With r²SCAN+rVV10, we obtain for Rb$_{2}$KCu$_{3}$P$_{2}$ in R$\bar{3}$m, no. 166 a net magnetization of 0.00 μ_B/atom.
Calculations on TiGeSi in C2/c, no. 15 with phonons alone in r²SCAN, at 300 K yield an electron mean free path λ (300 K) of 10.9 nm and a resistivity due to electron-phonon scattering at 300 K of 13.20 μΩ-cm.
With Boltzmann equation in PET-MAD, on a structure that the potential relaxed and DFT didn't, we obtain for CaTiTaVCo2RuSb4 in R3m (temperature: 300) an average lattice thermal conductivity at 300 K from the Boltzmann transport equation with a machine-learned potential of 5.07 W m⁻¹ K⁻¹, a lattice contribution to the thermal conductivity at 300 K, maximum over all directions (Boltzmann transport, machine-learnt potential) of 6.50 W m⁻¹ K⁻¹, a lattice thermal conductivity along the least conductive direction at 300 K (BTE, machine-learned potential) of 2.20 W m⁻¹ K⁻¹, a κ$_{L}$,max/κ$_{L}$,min at 300 K (MLIP, BTE) of 2.95, an average lattice thermal conductivity without isotope scattering at 300 K from the Boltzmann transport equation with a machine-learned interatomic potential of 5.11 W m⁻¹ K⁻¹ and an average phonon linewidth as a percentage of frequency at 300 K from a BTE calculation with a machine learning potential (MLP) of 0.88 %.
With hybrid DFT (HSE06), we obtain for KLiNb2Se4 in P-3m1 a minimum direct CB1–CB2 splitting near the CBM (HSE06, up to 5 eV) of 0.03 eV and a limited electron m*$_{DOS}$ (HSE06) of 2.75 m_0.
Calculations on Ba$_{4}$ScNb$_{3}$O$_{12}$ in Im$\bar{3}$m, no. 229 with DFT (r2SCAN) yield a rigidity modulus of 95 GPa and a tensile modulus of 239 GPa.
Calculations on In$_{6}$S$_{7}$ in P2$_{1}$/m, no. 11 with derived from AMSET without the carriers' screening of phonons (r²SCAN's bands fitted to HSE06's, with spin-orbit coupling), and from the phonons' Boltzmann equation (r²SCAN) yield a maximum n-type thermoelectric figure of merit at 300 K using the computed κ$_{L}$ of 0.12.
With r²SCAN+rVV10, we obtain for InSn$_{4}$Sb$_{7}$ in P3m1, no. 156 a bandwidth of hyperbolic dispersion of 0.00 eV, a chroma C* of 4, a L* value of 76, a red–green coordinate a* of -2, a b* value of -3 and a lowest principal plasma energy of 0.51 eV.
Calculations on Sr$_{3}$As$_{4}$ in Fdd2, no. 43 (temperature: 600, bands: hse06, carriers: electrons, doping: 19) with strained cells' levels (r²SCAN, without spin-orbit coupling) yield an electron deformation potential of 2.3 eV.